We ran DFT-r2SCAN on the hydrogen interstitial adjacent to tantalum on the hafnium site in m-HfO2 (total magnetization (μB): 1 for q = -1, 2 for q = -2, metastable minimum for q = -1) (remark: the pair isn't bound at some charges; the host also self-traps holes; such energies were too low in their lab check) and found that its vertical transition energy for radiative hole capture, initial charge state -2 is 3.69 eV.